First-principles data

Crystal & Space group & Case & Method & Remark & Surface energy [J/m²] \\
\hline
tetragonal MnNaRb₂F₆(1 0 0) & I4/mmm & 8.8 Å thick film & r2SCAN & - & 0.5 \\
hexagonal CuAu₂(10-10) & P-62m & 19.5 Å thick film & PBEsol & - & 1.2 \\
monoclinic Sn₆S₂SeTe₃(0 1 0) & C2/m & 12.9 Å thick film & r2SCAN & - & 0.1 \\
SrLaCo & Cmcm & (001) surface, 7.9 Å film & r2SCAN & - & 0.6 \\
orthorhombic TmSeO₃Cl(0 1 0) & Pnma & 6.9 Å thick film & TM & doubtful: it includes the strain energy of another functional's geometry & 0.5 \\
rhombohedral MoBaF₆(11-20) & R-3m & 3.7 Å thick film & PBEsol+SOC & doubtful: it includes the strain energy of another functional's geometry & 0.2 \\
tetragonal Zn₃Sr₂As₂O₂(1 0 0) & I4/mmm & 4.1 Å thick film & HSE06 & - & 0.8 \\
tetragonal Al₄AuPd(1 0 1) & P4/mmm & 6.9 Å thick film & r2SCAN+D3(BJ)-ATM+SOC & doubtful: it includes the strain energy of another functional's geometry & 1.4 \\
MoPt2-type Pt₂W(0 1 0) & - & 5.9 Å thick film & r2SCAN & - & 3.2 \\
triclinic GaZn₃Sr₃(1 1 0) & P-1 & 8.4 Å thick film & PBEsol & - & 0.7 \\
monoclinic Ni₂Co₃O₈(1 0 0) & C2/m & 8.9 Å thick film & r2SCAN+rVV10 & doubtful: it includes the strain energy of another functional's geometry & 1.2 \\
tetragonal triuranium silicide(1 0 1) & - & 4.8 Å thick film & HSE06 & doubtful: it includes the strain energy of another functional's geometry & 1.7 \\
Zr2Ni7 & C2/m & (001) surface, 17.9 Å film & r2SCAN & - & 2.4 \\
orthorhombic SnTiSb(1 0 0) & Fddd & 8.2 Å thick film & HSE06 & doubtful: it includes the strain energy of another functional's geometry & 1.2 \\
WC-type ZrSe(11-20) & P-6m2 & 10.6 Å thick film & PBEsol & - & 1.7 \\
BaWO4 & P21/m & (001) surface, 7.3 Å film & HSE06 & - & 0.4 \\